{"formula": "(112̄0)-oriented CoAuSi₄ surface", "sg": "R3̄m", "case": "7.8 Å thick", "xc": "PBE", "surface energy γ [J m⁻²]": 1.01}
{"formula": "MgZnO₂", "sg": "Pmn2₁", "case": "biaxial ε∥ = +1% on (001) ≡ {100}_tet", "xc": "PBEsol", "a-axis length [angstrom]": 3.301, "lattice constant b [angstrom]": 5.527, "c-axis lattice parameter [angstrom]": 5.451}
{"formula": "Cs₂Nb₂I₃Br₃", "sg": "Amm2", "case": "chlorine on the iodine site (Cl_I) (5-fold site), 1 in every 9 substituted", "xc": "r2SCAN0", "calculated largest gap near EF [eV]": 2.424, "calculated HOMO-LUMO gap [eV]": 2.424}
{"formula": "(1 1 0)-oriented tetragonal zircon bismuth orthovanadate surface", "case": "10.5 Å thick", "xc": "PBE", "average nearest-neighbor distance [angstrom]": 1.817, "film thickness measured between the outermost atomic centers [angstrom]": 9.806, "shortest interatomic distance [angstrom]": 1.666}
{"formula": "(1 0 0)-oriented TiCd surface", "sg": "P4/nmm", "case": "5.7 Å thick", "xc": "PBEsol", "WF [eV]": 3.78}
{"formula": "Sb2S3", "case": "sheet", "xc": "LDA", "calculated band gap [eV]": 1.26}
{"formula": "In3AsSb2", "sg": "P3m1", "case": "(11-20) surface, 4.5 Å film", "xc": "PBE", "ionization potential [eV]": 4.92}
{"formula": "(1 1 0)-oriented divanadium nitride surface", "sg": "I4₁/amd", "case": "4.2 Å thick", "xc": "PBEsol", "surface energy γ [J m⁻²]": 3.13}
{"formula": "Li₂Ag₂Sn₂Sb₃As", "sg": "Fmm2", "xc": "r2SCAN", "remark": "doubtful: it includes the strain energy of another functional's geometry", "mixing energy relative to LiAgSnSb₂ and LiAgSnAs₂ in the P4̄m2 structure [meV per atom]": 4.852}
{"formula": "(1 0 0)-oriented PdNiSi₂ surface", "sg": "Pmn2₁", "case": "6.8 Å thick", "xc": "PBE", "surface energy γ [J m⁻²]": 1.48}
{"formula": "(0 1 0)-oriented Nb₂WVO₈ surface", "sg": "Cmm2", "case": "3.4 Å thick", "xc": "revPBE", "remark": "not the ground state; doubtful: it includes the strain energy of another functional's geometry", "surface energy γ [J m⁻²]": 0.90}
{"formula": "Pt₂GeSi", "case": "(010) film, ≈12-Å-thick layer with the outermost Ge substituted by Pd, indices in the ordered crystal's lattice basis", "xc": "PBEsol", "WF [eV]": 4.88}